First-principles data

- Ir(111) with 0.25 ML of O in fcc hollows, (2×2), band of the umbrella of CH3 bonded to C (mixed with the C-C stretch of CH bonded to two C and Ru; bend of CH bonded to two C and Ru; one mode per cell) at the reacting site after the step Ru(EtCp)2 → C14H17Ru* + H* (Ru(EtCp)2 dissociates at a C-H bond of an ethyl's CH3), cell area 1.0 nm²: rev-vdW-DF2 (remark: not checked against measurements; the product may have lower forms) infrared intensity per cell for polarization perpendicular to the surface 0.1 km/mol
- hydroxylated α-cristobalite SiO2(101) (single silanols, 4.9 OH/nm²), band of the C-C stretch of CH bonded to two C and Ru (the lower in wavenumber of 2 such; one mode per cell) at the reacting site before the step O-Ru(C5H5)* + HCOOH → O-Ru(O2CH)* + CpH (earlier: RuCp2 binds at O-H and loses Cp as CpH), cell area 1.6 nm²: rev-vdW-DF2 (remark: not checked against measurements) infrared intensity per cell for polarization perpendicular to the surface 5.3 km/mol